Computed values

## Li3P in No. 191
DFT (LDA) results
hole eff. mass (directional harmonic avg.): 0.669 m_e

## BaTiO2S in Pmm2
DFT-PBE results
remark: doubtful
hole eff. mass (directional harmonic avg.): 0.859 m_e

## β-Mg3As2 in No. 164, +2% biaxial strain in the (10-10) plane, other dimensions held
revTPSS results
hole eff. mass (directional harmonic avg.): 0.181 m_e
E(ε) − E(0): 6.367 meV atom⁻¹
mean in-plane stress (negative in compression): 2.308 GPa

## HfGeSi4N8 in No. 160
GFN1-xTB (tight binding) results
hole eff. mass (directional harmonic avg.): 1.052 m_e
arithmetic mean of the Voigt and Reuss shear moduli: 140.3 GPa
isotropic Young's modulus in the Voigt–Reuss–Hill (VRH) scheme: 342.1 GPa
c11: 403.8 GPa
c12: 91.30 GPa

## Al3GaAs4 in P-43m
PBEsol+D3(BJ) results
hole eff. mass (directional harmonic avg.): 0.173 m_e

## In2SeS, sheet
WC results
hole eff. mass (directional harmonic avg.): 4.380 m_e

## Cu2Se in No. 224, at 3 GPa
PBEsol+D3 results
remark: doubtful
hole eff. mass (directional harmonic avg.): 0.569 m_e
experimental value: Cu2Se (phase not stated) at ambient pressure: hole mass = 0.5 m_e (300 K, approximate)

## AlGa6P2As5 in No. 8
DFT-PBE results
hole eff. mass (directional harmonic avg.): 0.113 m_e

## GeZrO3 in No. 62
DFT-PBEsol results
hole eff. mass (directional harmonic avg.): 1.706 m_e

## GaSc4Y2N7 in No. 160, on the lattice of Y2Sc4InN7
DFT-PBEsol results
remark: doubtful: the gap is so narrow that the bands may be inverted
hole eff. mass (directional harmonic avg.): 0.571 m_e

## vacancy-ordered double perovskite SnRb2Cl6, -1.5% uniaxial strain along [110]
DFT-PBEsol results
remark: doubtful
hole eff. mass (directional harmonic avg.): 1.412 m_e

## MgCd4Se2Te3 in I-4m2, +0.75% uniaxial strain along [110]
DFT-PBEsol results
hole eff. mass (directional harmonic avg.): 0.210 m_e
E(ε) − E(0): 0.120 meV atom⁻¹
uniaxial stress σ (positive in tension): 0.197 GPa

## wurtzite GaP in P63mc, +2.4% uniaxial strain along [11-20], other dimensions held
DFT-PBE results
hole eff. mass (directional harmonic avg.): 0.215 m_e
E(ε) − E(0): 5.341 meV atom⁻¹
uniaxial stress σ (positive in tension): 3.355 GPa
experimental value: unstrained GaP (F-43m): hole mass = 0.67 m_e (300 K)

## ZnSrAsF in No. 129, on the lattice of SrZnPF
DFT-PBEsol results
remark: doubtful
hole eff. mass (directional harmonic avg.): 0.340 m_e

## Zn2CdSe3 in No. 156, +1.5% uniaxial strain along [11-20]
DFT (LDA) results
hole eff. mass (directional harmonic avg.): 0.195 m_e

## MnPSe3 in R-3, +3% shear strain between [11-20] and [1-100]
DFT (LDA) results
remark: doubtful
hole eff. mass (directional harmonic avg.): 0.993 m_e

## CuSe2NbO7 in No. 63
r2SCAN+D3(BJ) results
hole eff. mass (directional harmonic avg.): 2.482 m_e

## Ga7Te10 in No. 155, at 6 GPa
DFT (LDA) results
hole eff. mass (directional harmonic avg.): 1.115 m_e

## La2Ag2Si3O10 in No. 139, on the lattice of Na2La2Si3O10
DFT-PBEsol results
hole eff. mass (directional harmonic avg.): 1.829 m_e

## CdMg5O6 in No. 12, +0.75% biaxial strain in the (001) plane
DFT-PBEsol results
hole eff. mass (directional harmonic avg.): 1.302 m_e
E(ε) − E(0): 1.059 meV atom⁻¹
mean in-plane stress (negative in compression): 2.513 GPa

## NbAlO4 in No. 115, at 20 GPa
MS2 results
remark: doubtful
hole eff. mass (directional harmonic avg.): 1.145 m_e

## BaSrZr2O6 in Fm-3m
DFT-PBE results
remark: doubtful
hole eff. mass (directional harmonic avg.): 1.264 m_e

## Mg3CdO4 in No. 6
DFT-r2SCAN results
hole eff. mass (directional harmonic avg.): 1.379 m_e

## cubic SrTiO3 in Pm-3m, -2.4% uniaxial strain along [110]
DFT-PBE results
remark: doubtful
hole eff. mass (directional harmonic avg.): 1.196 m_e

## NbTaLiNaO6 in No. 146
DFT-r2SCAN results
hole eff. mass (directional harmonic avg.): 3.108 m_e

## Mo3WSe8 in No. 44
rev-vdW-DF2 results
remark: doubtful
hole eff. mass (directional harmonic avg.): 0.976 m_e

## Y3Si6N11 in No. 100, -0.75% biaxial strain in the (110) plane
GFN1-xTB (tight binding) results
remark: doubtful
hole eff. mass (directional harmonic avg.): 4.358 m_e

## GeSb2S2Te2 in No. 160, +3% biaxial strain in the (0001) plane, other dimensions held
rVV10 results
hole eff. mass (directional harmonic avg.): 0.413 m_e
E(ε) − E(0): 15.92 meV atom⁻¹
mean in-plane stress (negative in compression): 2.812 GPa

## NaLaHf2O6 in I-42m
DFT-PBEsol results
hole eff. mass (directional harmonic avg.): 1.138 m_e

## Al2AsSb in No. 115, -1% uniaxial strain along [100]
DFT (LDA) results
hole eff. mass (directional harmonic avg.): 0.200 m_e
E(ε) − E(0): 0.861 meV atom⁻¹
uniaxial stress σ (positive in tension): -1.048 GPa

## CuLiO in No. 139, +3.38% shear strain between [110] and [001]
WC results
hole eff. mass (directional harmonic avg.): 3.136 m_e

## Al4GaBN6 in No. 8, at 9 GPa
PBE+D3 results
hole eff. mass (directional harmonic avg.): 0.835 m_e